Simulation summary

| formula | symmetry | case | functional | computed Eg [eV] |
|---|---|---|---|---|
| tetragonal YRu2Ge2(100) | I4/mmm | 4.2 Å film | DFT (PBEsol) | 0.00 |
| tetragonal Pd6SnTe2 | I4mm | - | HSE12s | 0.00 |
| hexagonal MgV4GaC2(11-20) | P-6m2 | 5.8 Å film | r2SCAN+D3(BJ)-ATM | 0.00 |
| Sc3SiN | - | film with its surfaces parallel to the (100) planes, about 9 Å thick (on the ordered crystal's own axes), with Lu for the outermost Sc | hybrid DFT (HSE06) | 0.00 |
| Rb3HCl2 | - | film with its surfaces parallel to the (11-20) planes, about 9 Å thick ({110} on the underlying cubic axes), with Tl for the outermost Rb | HSEsol | 3.66 |
| C7NH3Se | P1 | - | PBEsol+D3(BJ) | 1.57 |
| RuPdGa2 | Fm-3m | (110) surface, 6.4 Å film | DFT (PBEsol) | 0.00 |
| orthorhombic LaTeO | Cmce | - | SCAN+rVV10 | 0.00 |